| formula | symmetry | functional | heat of formation [eV per atom] | observed |
|---|---|---|---|---|
| rhombohedral Na₃Sn₂ClF₆ | R3̄c, rhombohedral | HSE06 | -2.4 | - |
| hexagonal lanthanum(III) bromide | P6₃/m, hexagonal | vdW-DF3-opt2 | -2.1 | formation enthalpy = -907.2 kJ/mol, or -2.351 eV/atom |